Calculated properties

Ta3VO8 [Cm]; r²SCAN; width of the transparency window above the lowest plasmon: 0.00 eV; width of the spectral range with hyperbolic behavior: 0.59 eV; C* value in CIELAB colour space: 18; lightness index L*: 52; CIE a*: 7; CIELAB b*: 17
TaY6O12 [R-3]; r²SCAN; width of the transparency window above the lowest plasmon: 0.00 eV; width of the spectral range with hyperbolic behavior: 0.00 eV; C* value in CIELAB colour space: 4; lightness index L*: 34.5; CIE a*: -1; CIELAB b*: -4